PBEsol ΔSCF on r2SCAN+rVV10 geometries run on bare NiAl(110), surface Ni atom (bonded to 6 Al and 4 Ni, and to Cl of the adsorbate; 0.2 Å below the adsorbate-free surface's top heavy atom; one of 2 alike) beside reacted SiMeCl3 (split into CH3Cl2Si (on Ni) and Cl (on Al and Ni)), coverage 1.08 per nm² (remark: its lab check passed, but had no case like this; other products may be lower) finished: core-level Ni 2p3/2 binding energy (from the Fermi level, calibrated to one measured line) = 852.46 eV, core-level Ni 2p3/2 binding-energy shift (relative to the substrate's own line) = -0.42 eV
RPBE ΔSCF on r2SCAN+rVV10 geometries run on bare Pnma-NiSi(010) (shortest cell edge along b), surface Ni atom (bonded to 4 Si, and to C of the adsorbate; 0.2 Å above the adsorbate-free surface's top heavy atom) beside reacted Cr(CO)6 (split into C5CrO5 (on Ni and Si) and CO (on Ni)), coverage 0.89 per nm² (remark: its lab check passed, but had no case like this; the thin slab distorts; the surface is metastable, as it has a lower form; its calibration, in a metal, may not carry over; other products may be lower) finished: core-level Ni 2p3/2 binding energy (from the Fermi level, calibrated to one measured line) = 853.69 eV